DFT results

Within r²SCAN, the (010) surface of Pd2GeSi (P21/m) (7.0 Å film) (remark: doubtful) is found to have an electronic density of states near the Fermi level (within about 0.2 eV) of 0.384 states/eV per atom.

Within revPBE, Ni3S2 (R32) is found to have an electronic density of states near the Fermi level (within about 0.2 eV) of 0.452 states/eV per atom.

NaPtInPb (110) (F-43m) (9.7 Å film) was studied in DFT-LDA, where its electronic density of states near the Fermi level (within about 0.2 eV) equals 0.330 states/eV per atom.

Within GGA-PBE, the (010) surface of PtPdSi2 (Pmc21) (5.9 Å film) is found to have an electronic density of states near the Fermi level (within about 0.2 eV) of 0.522 states/eV per atom.

HfNbCN (R3m) was studied in GGA-PBEsol, where its electronic density of states near the Fermi level (within about 0.2 eV) equals 0.333 states/eV per atom and its mean magnitude of the group velocity on the Fermi surface equals 6.688 10⁵ m/s.

Within GGA-PBE, rock salt tin monoarsenide (001) (17.2 Å film) (remark: doubtful) is found to have an electronic density of states near the Fermi level (within about 0.2 eV) of 0.493 states/eV per atom.

A (001) film of Co2CuAl (about 8 Å thick (on the ordered crystal's own axes), with In for the outermost Al) was studied in GGA-PBEsol, where its electronic density of states near the Fermi level (within about 0.2 eV) equals 0.982 states/eV per atom, its spin polarization near the Fermi level equals -55.16 % and its highest spin magnetic moment among all atomic sites equals 1.477 Bohr magnetons.

A (010)-oriented slab of FeNiB (about 8 Å thick ({100} on the underlying tetragonal axes), with Pd for the outermost Fe) was studied in r²SCAN, where its electronic density of states near the Fermi level (within about 0.2 eV) equals 0.508 states/eV per atom, its spin polarization near the Fermi level equals -36.83 % and its highest spin magnetic moment among all atomic sites equals 2.276 Bohr magnetons.

Within revPBE, the (100) surface of Pd2Ni5 (C2/m) (4.2 Å film) is found to have an electronic density of states near the Fermi level (within about 0.2 eV) of 1.628 states/eV per atom, a spin polarization near the Fermi level of -76.14 % and a highest spin magnetic moment among all atomic sites of 0.829 Bohr magnetons.

TiWCP (11-20) (R3m) (9.4 Å film) was studied in rVV10, where its electronic density of states near the Fermi level (within about 0.2 eV) equals 0.646 states/eV per atom.

Within GGA-PBEsol, the (010) surface of NiAgCu2 (P21/m) (7.9 Å film) (remark: doubtful) is found to have an electronic density of states near the Fermi level (within about 0.2 eV) of 0.537 states/eV per atom.

The (001) surface of CoNiGeSi (P21) (13.6 Å film) was studied in GGA-PBEsol, where its electronic density of states near the Fermi level (within about 0.2 eV) equals 0.476 states/eV per atom.

Within r²SCAN, Zr₅Te₄ (110) (I4/m) (15.2 Å film) is found to have an electronic density of states near the Fermi level (within about 0.2 eV) of 0.560 states/eV per atom.

Within PBE+D3(BJ), a 2D sheet of Janus PtSSe (P3m1) (3 layers) (remark: doubtful) is found to have an electronic density of states near the Fermi level (within about 0.2 eV) of 0.151 states/eV per atom.

A (001)-oriented slab of Au₂Al (about 9 Å thick, with In for the outermost Au) was studied in GGA-PBE (remark: doubtful), where its electronic density of states near the Fermi level (within about 0.2 eV) equals 0.417 states/eV per atom.

Within r²SCAN, rock salt germanium carbide (Fm-3m) is found to have an electronic density of states near the Fermi level (within about 0.2 eV) of 0.394 states/eV per atom and a mean magnitude of the group velocity on the Fermi surface of 7.134 10⁵ m/s.

TiTa₂N₃ (I4/mmm) was studied in DFT-LDA, where its electronic density of states near the Fermi level (within about 0.2 eV) equals 0.428 states/eV per atom.

rock salt vanadium(IV) carbide (Fm-3m) was studied in r²SCAN, where its electronic density of states near the Fermi level (within about 0.2 eV) equals 0.524 states/eV per atom and its mean magnitude of the group velocity on the Fermi surface equals 4.990 10⁵ m/s.

Within r²SCAN, HfZrSi₂ (Pmc2₁) is found to have an electronic density of states near the Fermi level (within about 0.2 eV) of 0.217 states/eV per atom.

The (100) surface of TiSi (Cmmm) (3.6 Å film) was studied in r²SCAN+rVV10 (remark: doubtful), where its electronic density of states near the Fermi level (within about 0.2 eV) equals 0.731 states/eV per atom.

Within PBE+D3(BJ), a sheet of Hf3TaSSe7 (Cm) (2 layers) is found to have an electronic density of states near the Fermi level (within about 0.2 eV) of 0.317 states/eV per atom.

Within WC, Nb₄As₃P (010) (Cm) (5.1 Å film) is found to have an electronic density of states near the Fermi level (within about 0.2 eV) of 0.794 states/eV per atom.

ZrTi₂ (10-10) (P6/mmm) (4.0 Å film) was studied in WC, where its electronic density of states near the Fermi level (within about 0.2 eV) equals 2.591 states/eV per atom.

Ta₂NbC₃ (100) (C2/m) (6.7 Å film) was studied in GGA-PBEsol, where its electronic density of states near the Fermi level (within about 0.2 eV) equals 0.322 states/eV per atom.

Ti₂HfCN₂ (10-10) (P-3m1) (10.6 Å film) was studied in DFT-LDA, where its electronic density of states near the Fermi level (within about 0.2 eV) equals 0.373 states/eV per atom.

Within GGA-PBEsol, TiGeSb (100) (P4/nmm) (7.4 Å film) is found to have an electronic density of states near the Fermi level (within about 0.2 eV) of 0.750 states/eV per atom.

Within WC, a (110)-oriented slab of cobalt disilicide (CoSi₂) (about 10 Å thick) is found to have an electronic density of states near the Fermi level (within about 0.2 eV) of 0.488 states/eV per atom.

A 2D sheet of HfSTe (P3m1) (1 layer) was studied in r²SCAN+rVV10+SOC, where its electronic density of states near the Fermi level (within about 0.2 eV) equals 0.148 states/eV per atom.

LaRu₂As₂ (100) (I4/mmm) (6.3 Å film) was studied in GGA-PBEsol, where its electronic density of states near the Fermi level (within about 0.2 eV) equals 0.765 states/eV per atom.

CaBe2Ge2 (P4/nmm) was studied in DFT-LDA, where its electronic density of states near the Fermi level (within about 0.2 eV) equals 0.168 states/eV per atom.

Within GGA-PBE, WSiC₂ (11-20) (R3m) (4.7 Å film) is found to have an electronic density of states near the Fermi level (within about 0.2 eV) of 0.456 states/eV per atom.

Within revPBE, body-centered cubic columbium is found to have an electronic density of states near the Fermi level (within about 0.2 eV) of 1.548 states/eV per atom and a mean magnitude of the group velocity on the Fermi surface of 5.504 10⁵ m/s.